DFT results

Q: What does rev-vdW-DF2 give for orthorhombic HfZr2NbO8 [Pmm2, orthorhombic] (remark: doubtful)?
A: The electronic DOS in a window of about ±0.4 eV centered on the Fermi energy is 0.256 states/eV per atom.

Task: estimate the PW91 result for trigonal Mo3Si5C8 [P3m1, trigonal].
Answer: electronic DOS in a window of about ±0.4 eV centered on the Fermi energy 0.406 states/eV per atom

Task: estimate the PBE result for hexagonal Ti2Cr2AlN3 [P6_3mc, hexagonal] (biaxially strained by -4.5% in the (0001) plane, cell otherwise fixed).
Answer: electronic DOS in a window of about ±0.4 eV centered on the Fermi energy 0.620 states/eV per atom, strain energy per atom 71.86 meV/atom and average in-plane stress (tensile positive) -24.47 GPa

Q: What does LDA give for hexagonal WMoN2 [P6_3/mmc, hexagonal]?
A: The electronic DOS in a window of about ±0.4 eV centered on the Fermi energy is 0.377 states/eV per atom and the relative energy taking the P3m1 atomic ordering with 12% unlike-species pairs as zero is 34.55 meV/atom.